compound  space group  system  functional  remark  result
a-SiO2 (4.1 OH/nm²)  -  C atom (in a molecule with no bond to the surface; bonded to 2 C and N) of intact adsorbed aniline, adsorbed at a surface density of 0.69 × 10¹⁴ per cm²  HSE06 ΔSCF on r2SCAN+rVV10 geometries  not checked against measurements; one small patch, and a learned potential made the glass; the surface is metastable, as it has a lower form  core-level C 1s binding-energy shift (relative to C bonded to N and 2 C in gaseous aniline) -0.14 eV
vacancy-compensated Mg-doped wurtzite Al0.75Sc0.25N (Mg on 6.25% of cation sites, vacancies on 2.08% of N sites)  -  no applied stress, one quasirandom Al33Sc12Mg3N47 supercell, single-domain homogeneous reversal by way of the h-BN-type structure  r2SCAN+rVV10  this method missed its lab check; real films switch at far lower fields  intrinsic coercive field from the path's steepest slope (forward) 15.6 MV/cm; intrinsic coercive field from the path's steepest slope (backward) 12.3 MV/cm
AlN (aluminum nitride)  -  aluminum antisite on the nitrogen site (AlN), most stable geometry for each charge state  r2SCAN  not checked against measurements  relaxation volume (charge +1, Fermi level at the valence band top) 18.3 Å³; relaxation volume (charge +1, Fermi level at the conduction band bottom) 25.0 Å³; slope of the formation energy with tensile biaxial strain in the (001) plane (charge +1, Fermi level at the valence band top) -267 meV/%; slope of the formation energy with tensile strain under uniaxial stress along [100] (charge +1, Fermi level at the valence band top) -95 meV/%
M-phase (P21/c) Hf0.5Zr0.5O2 (-111) film with 5 layers of metal ions and vacuum on both sides  -  Hf and Zr occupying alternate planes, -3% equibiaxial strain, adsorbate-free  r2SCAN+rVV10  not checked against measurements  mean bond length in cation layer 1 (counted from the face with the higher vacuum level) 2.093 Å; mean bond length in cation layer 2 (counted from the face with the higher vacuum level) 2.111 Å; mean bond length in cation layer 3 (counted from the face with the higher vacuum level) 2.111 Å; mean bond length in cation layer 4 (counted from the face with the higher vacuum level) 2.112 Å; mean bond length in cation layer 5 (counted from the face with the higher vacuum level) 2.092 Å
3R-molybdenum disulfide  R3m, no. 160  tantalum in an interstitial position (Ta_i)  DD-RSH-CAM  a lower state may be missing; spin-orbit coupling matters here, and is left out; a less sure level; may be too deep; less sure for a partly filled d or f shell; this method missed its lab check  transition level above valence band (+1/0) 1.16 eV; transition level below conduction band (+1/0) 0.22 eV
interstitial H at the coincidence interface of tetragonal MoSi2(110) with Ti(0001)  -  solute coverage 1 atom per 0.71 nm², 4:9 coincidence cell, 0.1° rotation, Ti strained 2.8% and 2.5%  r2SCAN  this method missed its lab check; an idealized interface, with no sites tried inside the Ti; the conductor would break within itself first  Rice-Wang change in the work of separation per solute atom (negative if embrittling) (solute on the Ti fracture surface) -0.53 eV; change in the work of separation per area (solute on the Ti fracture surface) -0.12 J/m²
Langmuir–Hinshelwood step H2* + Cl* → HCl* + H* on Al/Rh-terminated RhAl(110)  -  -  harmonic transition-state theory on RPBE//rev-vdW-DF2  -  log10 of the forward rate constant in s⁻¹ (200 °C, per site at unit coverages) 0.8; log10 of the forward rate constant in s⁻¹ (300 °C, per site at unit coverages) 3.0; log10 of the forward rate constant in s⁻¹ (400 °C, per site at unit coverages) 4.5; log10 of the backward rate constant in s⁻¹ (300 °C, per site at unit coverages) 8.0
wz-Al0.75Sc0.25N with Si and compensating vacancies on 12.5% and 4.17% of the cation lattice sites, respectively  -  no applied stress, one SQS realization with cell contents Al28Sc12Si6N48, uniformly poled (one domain)  r2SCAN  not checked against measurements  elastic constant C11 311 GPa; elastic constant C12 139 GPa; elastic constant C13 112 GPa; elastic constant C33 249 GPa; elastic constant C44 105 GPa
O at an interstitial site in amorphous In-Ga-Zn oxide (In:Ga:Zn = 10:1:1 at. ratio)  -  O_a–O_b peroxo species when q = 0, r(O_a–In) = 2.12 Å, r(O_a–Ga) = 2.15 Å, r(O_b–In) = 2.17, 2.18 Å  HSE06  a learned potential made the glass; not checked against measurements, and a related check on crystals missed; a single hole may be bound too weakly; one site in one model; a lower form of another sort isn't counted  transition level below conduction band (0/-1) 0.26 eV; transition level below conduction band (-1/-2) 0.99 eV; transition level above valence band (0/-1) 1.75 eV; transition level above valence band (-1/-2) 1.02 eV
Ru vacancy on Ru/Si-terminated Pnma Ru2Si(010)  -  ideal bulk termination  PBEsol  not checked against measurements; this ideal face wouldn't be stable in equilibrium  effective formation energy (against the bulk, stoichiometric crystal at 300 °C) 0.86 eV
NbP (niobium phosphide)  I41md, no. 109  free-standing [110] nanowire (d = 0.78 nm), Nb7P7 per period, 14 atoms in total  PBEsol on rescaled r2SCAN geometries  -  largest atomic magnetic moment 0.38 μB; lowest atomic magnetic moment (negative if opposed to the largest) -0.01 μB; net sum of the atomic magnetic moments (per 14-atom cell) 1.02 μB
Cl-terminated (-111) surface of monoclinic HfO2 with 9.2 Cl atoms per nm²  -  reaction Hf* + 4 Cl* + 4 C2H6(g) → Hf vacancy + Hf(C2H5)4(g) + 4 HCl(g) at a top Hf atom (originally bonded to 4 O and 3 Cl), surface unit cell of 1.31 nm²  ωB97M-V//r2SCAN+rVV10  r2SCAN+rVV10 missed its lab check on which materials etch; includes the strain of a crowded layer; may include a rearrangement of the surface  overall reaction energy per atom removed 10.96 eV